r²SCAN run on Y3TiO6 in P-62m, hexagonal, +2% (0001) biaxial strain, out-of-plane dimension fixed finished: electronic density of states near the Fermi level (within about 0.2 eV) = 0.399 states/eV per atom, spin polarization near the Fermi level = 79.74 %, largest atomic spin magnetic moment = 0.667 μB, ⟨σ∥⟩ (tension positive) = 4.264 GPa
GGA-PBE run on CrFeB8 in P2/m, monoclinic, (001) biaxial strain, ε = -2.4% (remark: doubtful: the average over energy may be far from the value at the Fermi level itself, and can even change the other way) finished: electronic density of states near the Fermi level (within about 0.2 eV) = 0.214 states/eV per atom
GGA-PBEsol run on Ti3Ir3GeSi2 in P-6, hexagonal, (0001) biaxial strain, ε = -1% finished: electronic density of states near the Fermi level (within about 0.2 eV) = 0.659 states/eV per atom, E(ε) − E(0) = 4.137 meV/atom, ⟨σ∥⟩ (tension positive) = -4.612 GPa
r²SCAN run on SmPd2Ga2 in I4/mmm, -2.4% uniaxial strain along [100], other dimensions held (remark: doubtful: the cells may be in different spin or electronic states, so their differences needn't come from the stated change) finished: electronic density of states near the Fermi level (within about 0.2 eV) = 1.065 states/eV per atom, spin polarization near the Fermi level = 48.36 %, largest atomic spin magnetic moment = 5.350 μB
r²SCAN run on HfMnB in P-62m, hexagonal finished: electronic density of states near the Fermi level (within about 0.2 eV) = 0.312 states/eV per atom, spin polarization near the Fermi level = 8.60 %, largest atomic spin magnetic moment = 2.148 μB
LDA+SOC run on Ge2SbGaTe5 in P3m1, trigonal, (0001) biaxial strain, ε = -1.5% finished: electronic density of states near the Fermi level (within about 0.2 eV) = 0.360 states/eV per atom
LAK run on SbGa2AlN4 in P-42m finished: electronic density of states near the Fermi level (within about 0.2 eV) = 0.179 states/eV per atom
LDA run on HfV2TiSi4 in Pmm2, orthorhombic, at 10 GPa finished: electronic density of states near the Fermi level (within about 0.2 eV) = 0.614 states/eV per atom
GGA-PBE run on TiTaRu2 in P4/mmm, tetragonal, under uniaxial strain of -1% in the [001] direction finished: electronic density of states near the Fermi level (within about 0.2 eV) = 0.814 states/eV per atom, Fermi velocity averaged over the Fermi surface = 2.976 10⁵ m/s, E(ε) − E(0) = 0.454 meV/atom, tension-positive uniaxial stress = -1.375 GPa
LDA run on W2MoGeSi5 in Fmm2, orthorhombic, (001) biaxial strain, ε = +2.4% (remark: doubtful) finished: electronic density of states near the Fermi level (within about 0.2 eV) = 0.095 states/eV per atom
GGA-PBEsol run on CaSi2 in Fm-3m, cubic finished: electronic density of states near the Fermi level (within about 0.2 eV) = 0.435 states/eV per atom, Fermi velocity averaged over the Fermi surface = 6.103 10⁵ m/s, relative energy vs. the R-3m polymorph = 869.3 meV/atom
PBE+D3(BJ) run on SnPtTe4 in P3m1, trigonal finished: electronic density of states near the Fermi level (within about 0.2 eV) = 0.445 states/eV per atom, Voigt–Reuss–Hill shear modulus = 16.45 GPa, polycrystalline Young's modulus (Hill) = 44.44 GPa, elastic modulus C11 = 91.53 GPa, elastic modulus C12 = 48.64 GPa, elastic modulus C13 = 28.83 GPa
GGA-PBE run on Mg2Ag3In3 in P-6m2, hexagonal, (0001) biaxial strain, ε = -2.4% finished: electronic density of states near the Fermi level (within about 0.2 eV) = 0.290 states/eV per atom, E(ε) − E(0) = 5.608 meV/atom, ⟨σ∥⟩ (tension positive) = -1.672 GPa
TPSS run on Zr2HfN3 in Immm finished: electronic density of states near the Fermi level (within about 0.2 eV) = 0.314 states/eV per atom
LAK run on NbHfO4 in Cmmm, orthorhombic finished: electronic density of states near the Fermi level (within about 0.2 eV) = 0.411 states/eV per atom
PBEsol+SOC run on Pb4GeSn3 in P2 finished: electronic density of states near the Fermi level (within about 0.2 eV) = 0.143 states/eV per atom